NPuTe in #129; rVV10+SOC; density of states within about 0.2 eV of the Fermi level: 1.629 states/eV per atom; largest spin moment on one atom: 3.692 μB; largest orbital moment on one atom, in size: 1.619 μB
NiOs$_{2}$W in #123, fixed WFe$_{2}$Ni cell; r²SCAN-L; density of states within about 0.2 eV of the Fermi level: 0.401 states/eV per atom; mean Fermi velocity: 6.608 10⁵ m/s; largest spin moment on one atom: 0.000 μB